First-principles data

## Zr4S2Se5Te [P3m1], As-for-S substitution (AsS) (site 1 of 2), 1 out of 6
rVV10 results
DOS within ~0.4 eV of E_F: 0.254 states/eV per atom

## VCoPtPd [I-4m2]
DFT (PBEsol) results
remark: doubtful
DOS within ~0.4 eV of E_F: 1.045 states/eV per atom
spin polarisation of the electronic states near the Fermi level: -37.40 %
largest local magnetic moment (spin contribution): 1.063 μB

## SrZn3Ga9 [P-1], neutral Ga-site vacancy (VGa) (6-fold site), 26-atom host supercell
DFT (PBEsol) results
DOS within ~0.4 eV of E_F: 0.368 states/eV per atom

## HfZr3Sb2As2 [P3m1], neutral Sb self-interstitial (Sb_i), 32-atom host supercell
DFT (r2SCAN) results
DOS within ~0.4 eV of E_F: 0.385 states/eV per atom

## RhPt3Zn4 [P4/mmm]
hybrid DFT (HSE06) results
DOS within ~0.4 eV of E_F: 0.160 states/eV per atom
shear modulus (VRH average): 68.77 GPa
Hill Young's modulus E_H: 183.9 GPa
elastic constant C11: 304.8 GPa
elastic constant C12: 99.81 GPa
elastic constant C13: 160.5 GPa

## D019 Ti3In
r2SCAN+rVV10 results
DOS within ~0.4 eV of E_F: 1.112 states/eV per atom

## BaPtAl6 [P4/mmm], neutral Pt-site vacancy (VPt), 32-atom host supercell
hybrid DFT (HSE06) results
DOS within ~0.4 eV of E_F: 0.246 states/eV per atom

## LaPtGe2 [Cmcm]
DFT (PBEsol) results
DOS within ~0.4 eV of E_F: 0.379 states/eV per atom
shear modulus (VRH average): 47.02 GPa
Hill Young's modulus E_H: 123.2 GPa
ν_VRH: 0.310
longitudinal wave velocity of the polycrystalline aggregate: 4.215 km/s
polycrystalline transverse sound velocity: 2.211 km/s

## MgCuSnS4 [Imma]
hybrid DFT (HSE06) results
DOS within ~0.4 eV of E_F: 0.561 states/eV per atom

## SrCaNb2O6 [I-42m]
SG4 results
DOS within ~0.4 eV of E_F: 0.287 states/eV per atom

## Ti2TaMn [P4/mmm], Mo-for-Ti substitution (MoTi), 1 out of 16
r2SCAN+SOC results
DOS within ~0.4 eV of E_F: 0.893 states/eV per atom

## Ti4GeN3 [P63/mmc]
DFT-LDA results
DOS within ~0.4 eV of E_F: 0.468 states/eV per atom